Calculated properties

When the CH₂CHC(O)CHCHCHC/Ni(111) adsorption system is calculated with optB88-vdW//rev-vdW-DF2 (remark: the same calculation in rev-vdW-DF2 missed its lab check; close to its periodic image, so may depend on the cell's size), the formation energy (against CH4(g), H2O(g) and H2(g)) is 7.10 eV.
We ran r²SCAN+rVV10//rev-vdW-DF2 on the Al(CH₃)Cl/Cu(111) adsorption system (remark: the same calculation in rev-vdW-DF2 missed its lab check) and found that its formation energy (against Al(s), CH4(g), HCl(g) and H2(g)) is -1.60 eV.
When BH₂ on Rh(111) with 6.0 preadsorbed Cl atoms per nm² (in-plane cell area 1.01 nm²) is calculated with r²SCAN+rVV10//rev-vdW-DF2 (remark: the same calculation in rev-vdW-DF2 missed its lab check on clean surfaces; the slab's lower magnetic state isn't used), the formation energy (against BH3(g) and H2(g)) is -2.21 eV and the change in adsorption energy from the clean surface (positive if weaker) is 0.32 eV.
When Ta(C₂H₄)(CH₃)₃Cl adsorbed on the (110) facet of Al₃Ta with Al as the terminating layer is calculated with optB88-vdW//rev-vdW-DF2 (remark: the same calculation in rev-vdW-DF2 missed its lab check), the formation energy (against Ta(s), CH4(g), HCl(g) and H2(g)) is 2.23 eV.
We ran RPBE//rev-vdW-DF2 on the CHCC/Ru(101̄1) adsorption system (remark: the same calculation in rev-vdW-DF2 missed its lab check) and found that its formation energy (against CH4(g) and H2(g)) is 3.93 eV.
When the MoO(C₂H₄)Cl₂/Mo(110) adsorption system is calculated with r²SCAN+rVV10//rev-vdW-DF2 (remark: the same calculation in rev-vdW-DF2 missed its lab check), the formation energy (against Mo(s), CH4(g), HCl(g), H2O(g) and H2(g)) is -3.62 eV.
When Cl on O's site in amorphous InGaZnO4 of low density (5.24 g/cm³) (at an O site originally bonded to Ga at 1.86 Å, Ga at 1.90 Å, Zn at 2.03 Å, Zn at 2.27 Å, Fermi level at the conduction band minimum, against ½Cl2 and ½O2) is calculated with r2SCAN (remark: a learned potential made the glass; not checked against measurements; one site in one model; the ion has left its site, so it's more like an interstitial near a neutral vacancy; a lower form of another sort isn't counted), the formation energy (charge -1) is 2.53 eV.
We ran RPBE//rev-vdW-DF2 on Ni(CH2CHCH)Cp adsorbed on Al/Ni-terminated NiAl(110) (remark: the same calculation in rev-vdW-DF2 missed its lab check) and found that its formation energy (against Ni(s), CH4(g) and H2(g)) is 10.97 eV.
We ran RPBE//rev-vdW-DF2 on C₂H₅ on (110)-oriented tetragonal MoSi₂ with a mixed Mo/Si terminating layer (remark: the same calculation in rev-vdW-DF2 missed its lab check) and found that its formation energy (against CH4(g) and H2(g)) is 1.75 eV.
When HCOO adsorbed on Ir(111) precovered with 1.9 (MeCp) per nm² (1.61 nm² cell) is calculated with r²SCAN+rVV10//rev-vdW-DF2 (remark: the same calculation in rev-vdW-DF2 missed its lab check on clean surfaces), the formation energy (against H2O(g), CH4(g) and H2(g)) is 1.18 eV.
When CH₃C(CH)O adsorbed on the (111) facet of NiSi₂ with Si as the terminating layer is calculated with r²SCAN+rVV10//rev-vdW-DF2 (remark: the same calculation in rev-vdW-DF2 missed its lab check), the formation energy (against CH4(g), H2O(g) and H2(g)) is 2.59 eV.
We ran optB88-vdW//rev-vdW-DF2 on Al(C2H5)(acac) adsorbed on Al-terminated θ-CuAl2(001) (acac: acetylacetonate) (remark: the same calculation in rev-vdW-DF2 missed its lab check) and found that its formation energy (against Al(s), CH4(g), H2O(g) and H2(g)) is 2.63 eV.